[DFT-HSE06] HfRhSn (space group P-62c), neutral Rh vacancy (9-fold site), 36-atom cell: D(E) averaged from about 0.4 eV below to about 0.4 eV above EF = 0.268 states/eV per atom
[GAM] Au8Cu7Mo (space group Cmmm, orthorhombic), far configuration: D(E) averaged from about 0.4 eV below to about 0.4 eV above EF = 0.426 states/eV per atom
[DFT-PBEsol] TiMoW4PtAl (space group Pm, monoclinic): D(E) averaged from about 0.4 eV below to about 0.4 eV above EF = 0.884 states/eV per atom, GH = 112.6 GPa, modulus of elasticity (Hill average) = 295.4 GPa, highest Γ-point phonon frequency of the simulation cell = 347.6 cm⁻¹, alloy formation enthalpy from the Pmm2 parent compounds TiMo5PtAl and TiW5PtAl = -0.059 meV/atom, Hill-averaged Poisson ratio = 0.312
[DFT-HSE06] V3Mo2Ru (space group Cmmm, orthorhombic): D(E) averaged from about 0.4 eV below to about 0.4 eV above EF = 0.427 states/eV per atom
[BEEF-vdW] Ag6Cu (space group Fmmm, orthorhombic): D(E) averaged from about 0.4 eV below to about 0.4 eV above EF = 0.258 states/eV per atom
[HISS] TiWRu3Co3 (space group P-4m2, tetragonal), Hf_Ti, site fraction 1/4: D(E) averaged from about 0.4 eV below to about 0.4 eV above EF = 0.587 states/eV per atom
[DFT-PBEsol] IrGe4 (space group P3_121, trigonal), Re_Ge (site 2 of 3), site fraction 1/24: D(E) averaged from about 0.4 eV below to about 0.4 eV above EF = 0.337 states/eV per atom
[r2SCAN+SOC] V3Ni (space group Pm-3n), Nb substituting for V, 1 in 24: D(E) averaged from about 0.4 eV below to about 0.4 eV above EF = 1.265 states/eV per atom
[DFT-r2SCAN] La2Pd3AlSi4 (space group P-4m2, tetragonal): D(E) averaged from about 0.4 eV below to about 0.4 eV above EF = 0.316 states/eV per atom
[DFT-r2SCAN] Co2Ge (dicobalt germanide) (space group P4/nmm, tetragonal), Ge_Co⁰ (9-fold site), periodic cell with 24 atoms: D(E) averaged from about 0.4 eV below to about 0.4 eV above EF = 0.772 states/eV per atom, spin polarization near the Fermi level = -48.55 %, total spin moment ms of the cell = 14.29 μ_B, max. atomic spin moment ms = 1.426 μ_B
[DFT-r2SCAN] TiCoCuAl (space group F-43m, cubic), Ni_Cu, site fraction 1/8: D(E) averaged from about 0.4 eV below to about 0.4 eV above EF = 0.715 states/eV per atom
[OFR2] CaCu3S3 (space group R-3): D(E) averaged from about 0.4 eV below to about 0.4 eV above EF = 0.658 states/eV per atom
[DFT-PBEsol] TaNbC2 (space group P-1, triclinic): D(E) averaged from about 0.4 eV below to about 0.4 eV above EF = 0.338 states/eV per atom
[DFT-HSE06] ZrTaW2C4 (space group P21/m): D(E) averaged from about 0.4 eV below to about 0.4 eV above EF = 0.183 states/eV per atom
[r2SCAN+SOC] La6GeP2Te3 (space group P-1, triclinic), Ge_P⁰, periodic cell with 36 atoms: D(E) averaged from about 0.4 eV below to about 0.4 eV above EF = 0.344 states/eV per atom
[DFT-PBEsol] TiRhPtZn (space group I-4m2, tetragonal), Mn_Rh, 12.5% Mn doping: D(E) averaged from about 0.4 eV below to about 0.4 eV above EF = 0.418 states/eV per atom, spin polarization near the Fermi level = -16.33 %, total spin moment ms of the cell = 1.433 μ_B, max. atomic spin moment ms = 2.227 μ_B